First-principles data

Formula & Case & Functional & Remark & Result \\
\hline
clean rutile GeO2(110) slab & ordered monolayer of the phosphonic acid C4H11O3P (R-PO(OH)2 → RPO3H* + H*, R = butyl, H* on a surface anion), areal density 4.2 nm⁻², 3-molecule supercell & r2SCAN+rVV10 on rev-vdW-DF2 geometries & this kind of calculation missed its lab check; sensitive to the slab's thickness; such changes were mostly too negative; not every molecule is bonded to the surface; protons moved, so the layer isn't quite the equation's product & change in work function after coating, taken as the vacuum-level step with band bending neglected -2.71 eV \\
zircon-type HfSiO4 & Si monovacancy (V_{Si}), charge +2, spin 2, about Cs symmetry, nucleus: Hf with 8 O at 2.06 to 2.30 Å, 4.68 Å from the atom with the most spin & HSE & a lower, rearranged state exists; the state is in doubt; the isotropic part lacks core polarization & Hf-177 isotropic HFCC -7.75 MHz; ¹⁷⁷Hf dipolar HFC A_dip (A∥ = A_iso + 2A_dip) 0.27 MHz \\
gas-phase ligand exchange between NbBr5 and SiH(CH3)3 to form NbHBr4 and SiBr(CH3)3 & - & PW6B95-D3(BJ)//ωB97X-D3(BJ) & not checked against measurements & ΔH_r(T = 298 K) -7.3 kJ mol⁻¹ \\
S substituting for Mo at the coincidence interface of tetragonal MoSi2(110) with O-terminated α-quartz SiO2(0001) & one solute atom per 1.59 nm², matched at 9:7 surface cells, rotated by 19°, SiO2 strained by 4.4% and 4% & RPBE & not checked against measurements; an idealized interface, with no sites tried inside the SiO2; the partner has distorted & E_seg at the most stable segregation site, relative to a substitutional site in bulk MoSi2 (negative if bound) -5.95 eV \\